DFT results

PBE+D3(BJ) predicts that monoclinic SnPbCaSrO6 (Cm) (remark: doubtful: the cell and its end members may not have kept one structure) has a formation energy referenced to the C2/m phases of Sr$_2$PbSnO$_6$ and Ca$_2$PbSnO$_6$ of 4.047 meV per atom.